First-principles data

At the r²SCAN level, MgNi9Ge2 in P4/mmm, tetragonal shows a ρλ along the worst axis of 21.1 ×10⁻¹⁶ Ω m² and a spin polarisation of the current of 17 %.

According to r²SCAN, Dy2FeGa8 in P4/mmm has a ρλ along the worst axis of 22.8 ×10⁻¹⁶ Ω m².

According to r²SCAN, BaRhCu in P-6m2, hexagonal has a ρλ along the worst axis of 82.9 ×10⁻¹⁶ Ω m².

According to r²SCAN, AuInGa in P4/nmm, tetragonal has a ρλ along the worst axis of 12.2 ×10⁻¹⁶ Ω m².